At the r2SCAN level, tetragonal La$_{2}$YGa$_{2}$ in P4/mbm shows a spectral width of the hyperbolic regime of 0.00 eV and a mean imaginary part of the interband dielectric function from 800 to 2500 nm of 36.

At the r2SCAN level, tetragonal Pd$_{2}$MnAl in P4/mmm shows a spectral width of the hyperbolic regime of 0.08 eV and a mean imaginary part of the interband dielectric function from 800 to 2500 nm of 39.